Computed values

At the DFT (PBEsol) level, Sr2ZrTiO6 (space group P4/mbm) (remark: doubtful) shows a directionally averaged hole effective mass (harmonic mean) of 1.030 mₑ.
According to DFT (PBEsol), beta-magnesium diphosphate (space group C2/m) has a directionally averaged hole effective mass (harmonic mean) of 2.198 mₑ.
According to WC, ilmenite-type zinc metatitanate (space group R-3) has a directionally averaged hole effective mass (harmonic mean) of 1.406 mₑ.
According to r2SCAN meta-GGA, C1 F2 Sc2 (space group P-3m1) (remark: doubtful) has a directionally averaged hole effective mass (harmonic mean) of 1.098 mₑ.
According to DFT (PBE), Ba2 O9 Sr1 Zr3 (space group Pmm2) (remark: doubtful) has a directionally averaged hole effective mass (harmonic mean) of 1.464 mₑ.
At the rev-vdW-DF2 level, alpha-lead monoxide (space group P4/nmm) (+2.25% (001) biaxial strain) (remark: doubtful) shows a directionally averaged hole effective mass (harmonic mean) of 2.671 mₑ.
According to DFT (PBE), alpha-gallium orthophosphate (space group P3121) (-1.5% strain along [11-20], no Poisson relaxation) (remark: doubtful) has a directionally averaged hole effective mass (harmonic mean) of 7.321 mₑ.
At the DFT (PBE) level, Li2TaNbS6 (space group R3) (+2% biaxial strain in the (0001) plane) shows a directionally averaged hole effective mass (harmonic mean) of 0.813 mₑ, a strain-induced change in total energy of 4.237 meV atom⁻¹ and an avg. in-plane stress (+ = tension) of 1.793 GPa.
At the DFT-LDA level, Al2 As3 Ga1 (space group P3m1) (-1.6% [1-100] uniaxial strain) shows a directionally averaged hole effective mass (harmonic mean) of 0.172 mₑ, a strain-induced change in total energy of 2.025 meV atom⁻¹ and a uniaxial normal stress (compression negative) of -1.796 GPa.
According to DFT (PBE), MgSnN2 (space group I-42d) has a directionally averaged hole effective mass (harmonic mean) of 0.344 mₑ, an isotropic shear modulus μ (Hill approximation) of 59.73 GPa, an E_VRH of 153.8 GPa, a second-order elastic constant C11 of 160.4 GPa and a second-order elastic constant C12 of 95.10 GPa.
According to DFT (PBEsol), ordered W0.75Mo0.25O3 (space group Pmm2) (remark: doubtful) has a directionally averaged hole effective mass (harmonic mean) of 1.638 mₑ.
According to r2SCAN meta-GGA, Hf1 O6 Pb2 Zr1 (space group P4mm) has a directionally averaged hole effective mass (harmonic mean) of 0.597 mₑ.